Calculated properties

Within r²SCAN, ZrTi [Pmmn] (remark: the magnetic order is undecided) is found to have a site magnetic moment (max.) of 0.55 μB, a μ_0M_s of 0.00 T, an unsigned degree of spin polarisation at EF of 0.00 % and an energy of the lowest non-ferromagnetic order relative to the ferromagnetic state of -3.2 meV per magnetic atom. cubic Ta2NiRu3Zn2 [Pn-3m] was studied in Meep, on r²SCAN, where its wire-grid PER at 365 nm equals 46.8 dB and its wire grid polarizer transmission (365 nm) equals 60 %. Within HSE06, cubic ZnBe3Te4 [P-43m] is found to have a calculated smallest valence-to-conduction band separation at the same k-point of 2.70 eV. Within r²SCAN+U, orthorhombic Ni2(TeO3)F2 [Pnma] is found to have a site magnetic moment (max.) of 1.72 μB, a μ_0M_s of 0.00 T and an energy of the lowest non-ferromagnetic order relative to the ferromagnetic state of -11 meV per magnetic atom. Within r²SCAN+rVV10, Mg2RuB6 [Pbam] is found to have a D_calc of 4.26 g/cm³, a formation energy ΔEcp relative to the most competing phases of -38 meV/atom, a crystal binding energy relative to isolated atoms of 5.61 eV atom⁻¹ and a DOS at EF of 0.24 per eV per atom. Within r²SCAN+rVV10, an orthorhombic ZnBe3Se4(230) slab [Pmn2_1] is found to have a VBM depth below vacuum of 6.23 eV. Within r²SCAN+rVV10, PbBiO2Cl [Pnma] is found to have a ΔEf of -1.49 eV atom⁻¹. Within optB86b-vdW, orthorhombic tantalum triselenide [Pnma] is found to have an average volume per atom of 21.4 Å³ per atom.